DFT results

We ran DFT-r2SCAN on K4MgNp3O12 [Im-3m] and found that its shortest Np–O distance is 1.96 Å, its shortest Mg–O distance is 2.24 Å and its shortest K–O distance is 2.97 Å.